First-principles data

Na3HF2 (space group C2/m), (100) surface, 10.0 Å film; HSE06@PBE; calculated min. direct gap: 4.550 eV
Ga2AlAs3 (space group Imm2), (100) surface, 4.1 Å film; rSCAN; calculated min. direct gap: 2.119 eV